Calculated properties

ωB97M-V/SMD//B3LYP-D4 predicts that the third intermediate in the aqueous cleavage of the Si-N bond of Si(NH2)3-N(CH3)SiH3 (a cluster model of SiCN) by HF with H3O⁺ (3 further explicit waters, etchant at 1 mol/L, its parts already together, associative path; at this point: adduct) has a WBI of the Si–N bond to the leaving group of 0.78 and a Wiberg bond index (WBI) for the new Si-O bond of 0.81.
r2SCAN gives Be in an interstitial position (Be(i)) in WN (tungsten mononitride) [Pm-3m] (remark: not checked against measurements) a Be defect formation energy (reference: elemental bulk Be) of -1.05 eV.
r2SCAN molecular dynamics predicts that one impact of a neutral 25 eV Ar atom on clean Si(100)-p(2×2) (buckled dimers) + 13.5 F/nm² (incident along the normal, aimed at a point 0.1 Å from the highest atom, which is F, on a line that passes 0.10 Å from F 1.0 Å above the top and 1.01 Å from Si 0.2 Å below the top, slab at 0 K, depths below the host's highest atom, negative above it) (remark: the slab is thin for this impact; one trajectory, not a mean) has an instantaneous depth of the bombarding particle 97.8 fs into the trajectory of -0.49 angstrom, an instantaneous depth of the bombarding particle 176.2 fs into the trajectory of -0.56 angstrom, an instantaneous depth of the bombarding particle 251.2 fs into the trajectory of -1.74 angstrom, an instantaneous depth of the bombarding particle 281.2 fs into the trajectory of -2.33 angstrom and an instantaneous depth of the bombarding particle 341.2 fs into the trajectory of -3.54 angstrom.
HISS gives a Si vacancy near the interface of nitrided SiO2 on the polar faces of 4H-SiC (0.6 Å into the 4H-SiC from interface 1, the Si face, (0001), of 4H-SiC against nitrided SiO2, at a site bonded to 3 C + 1 N) (remark: one site in one model; the defect moves or rebonds away from this site; a broken-symmetry spin state; the same calculation in HSE06 missed its lab check) an effective U for charge state 0 of -0.45 eV and an effective U for charge state -1 of 0.60 eV.
r2SCAN+rVV10 gives a surface O atom (bonded to H and Zn, and to Cl of the adsorbate; 0.6 Å above the adsorbate-free surface's top heavy atom) beside intact adsorbed Cl2 on hydroxylated w-ZnO(0001) with a bridging OH coverage of 5.6 nm⁻² (coverage = 0.92/nm2) (remark: the slab has an unscreened polarization field; partly dissociated, with a bond stretched by over 18%; at best metastable, as a reacted form is lower; a bond of the surface opens) a bonded O–H distance of 0.97 angstrom, a bonded O–Zn distance of 2.09 angstrom and a substrate–adsorbate bond distance d(O–Cl) of 1.94 angstrom.
ωB97M-V//r2SCAN+rVV10 predicts that the reaction Hf(NMe2)* + 3 F* → HfF3(NMe2)(g) at the added Hf atom (originally bonded to 6 F) on HfF4 (100) with one HfF4 unit added (A = 1.52 nm² per surface cell) (remark: not checked against measurements) has an energy change on desorption of the etch product of 2.48 eV.
PBEsol predicts that Ga diffusing along the Rh(111)/TiN(111) CSL interface (Ti termination) (coincidence-site match of 16:13 surface cells, θ = 13.9°, TiN strain -0.4%, -0.4%) (remark: the same calculation in r2SCAN missed its lab check; an idealized interface; metastable, as the host can rebuild around the defect) has a substitutional gallium–rhodium vacancy pair energy relative to the most stable gallium state there of 1.43 eV.
PBEsol predicts that O-doped wurtzite Al0.75Sc0.25N with O on 6.25% of anion sites and charge-compensating vacancies on 2.08% of cation sites ((0001) epitaxial film, biaxial strain of -2%, alloy modelled by one Al35Sc12N45O3 SQS, spatially uniform P reversal passing through hexagonal BN-like layers) (remark: the same calculation in r2SCAN+rVV10 missed its lab check; real films switch at far lower fields) has an Ec (intrinsic, max. path slope, forward) of 32.9 MV/cm and an ideal coercive field from the steepest point of the switching energy profile, backward of 32.2 MV/cm.
PBEsol at r2SCAN's lattice gives a pair made of Si at the Ga position and Mg at the Ga position (Si(Ga)–Mg(Ga)) in zincblende gallium monoarsenide (charge 0, Cs symmetry, local vibrational mode: the 2nd highest of 6) a harmonic vibrational frequency (64-site supercell, single k-point) of 371 cm-1.
r2SCAN predicts that interstitial O in amorphous In2O3 (at a site where it rests at charge 0 as a peroxide ion, with O bonded to In at 2.20 Å, In at 2.49 Å, In at 2.58 Å, In at 2.65 Å, and O bonded to In at 2.21 Å, In at 2.27 Å, In at 2.31 Å) (remark: a learned potential made the glass; not checked against measurements, and a related check on crystals missed; one site in one model) has a transition level ε(0/2-) measured from the VBM of 0.55 eV.
r2SCAN predicts that He at a vacancy trap on the Mo sublattice of Mo3Si (trimolybdenum silicide) [Pm-3n] (2 Mo and 4 Si around the helium atom) has a ħω_min of the three He normal modes (frozen host) of 54 meV, a second-lowest of the three local vibrational mode energies of He (host atoms fixed) of 65 meV and a highest vibrational mode energy ħω of He (host atoms fixed) of 65 meV.
rev-vdW-DF2//r2SCAN+rVV10 predicts that the reaction HI(g) → I(surface) + 1/2 H2(g) on initially bare Ge(100), with buckled dimers (p(2×2)), after adsorbing 7.8 I per nm² (1.28 nm² cell) (remark: r2SCAN+rVV10 missed its lab check on metals; a rebuilt layer, which a real surface needn't reach) has a mean energy of reaction for building up this coverage from zero of -1.15 eV.